DFT results

[M06-2X] In2Ca2SrAs4 [C2/m]: computed bandgap energy = 3.1 eV
[r2SCAN meta-GGA] CuCNS [P6_3mc], Be atom occupying a Cu lattice site (BeCu), 1 in 8 (remark: doubtful: the moment doesn't fit the electron count, so bands are partly filled on this k-mesh): net spin magnetic moment per cell = 0.628 Bohr magnetons, largest atomic spin magnetic moment = 0.062 Bohr magnetons
[SOGGA] Sn4Ag [P4/nbm], (101) slab, 6.6 Å film (remark: doubtful: it includes the strain energy of another functional's geometry): surface formation energy = 0.6 J/m²
[rev-vdW-DF2] Zr3O, (11-20) film, about 11 Å thick: work function φ = 3.6 eV
[DFT-LDA] ordered LiBr0.5I0.5 [I-42d], (110) slab, 10.7 Å film (remark: doubtful: it includes the strain energy of another functional's geometry): surface formation energy = 0.2 J/m²
[SevenNet-l3i5 (machine-learned potential)] Sc3In2Te6 [C2/m]: volume per atom = 34 Å3/atom
[mBEEF] AlCuIrHf [F-43m], Zr atom occupying a Hf lattice site (ZrHf), 1 in 8: energy of substitution = 0.1 eV
[DFT (PBEsol)] Sn3Cu2Au [P-3m1], neutral O interstitial defect (O_i), 36-atom cell, from the pure elements: formation energy E_f = -0.6 eV
[DFT-LDA] Al4In3P6As [Cm], Ge atom occupying an Al lattice site (GeAl) (site 3 of 4), 1 in 12: computed max. energy gap near EF = 1.034 eV, computed HOMO-LUMO gap = 0.000 eV
[r2SCAN meta-GGA] AgSr2LiO4 [P4/mmm], neutral O interstitial (O_i), 32-atom cell: max. displacement of host atoms = 0.292 angstrom
[r2SCAN+D3(BJ)] BiSb5Se9 [P31m]: hole effective mass (harmonic mean over directions) = 0.347 m_e, excess enthalpy over a mechanical mixture of P-3m1 Bi2Se3 and P-3m1 Sb2Se3 = -0.535 meV per atom
[DFT (PBEsol)] Mg3NiAu2 [P4/mmm]: computed bandgap energy = 0.0 eV
[r2SCAN meta-GGA] Ba2IrPdIn4 [Amm2]: electronic density of states near the Fermi level (within about 0.2 eV) = 0.438 states/eV per atom
[r2SCAN meta-GGA] NbInO4 [P2/c], La atom occupying a Nb lattice site (LaNb), 1 in 4: energy of substitution = 4.6 eV
[DFT-LDA] CsAsH [C2/m], (010) slab, 11.3 Å film (remark: doubtful: it includes the strain energy of another functional's geometry): surface formation energy = 0.4 J/m²
[HSE06 hybrid DFT] Ga5In2Sb7 [I-4m2], Hg atom occupying a Ga lattice site (HgGa) (site 2 of 3), 1 in 10: computed HOMO-LUMO gap = 0.000 eV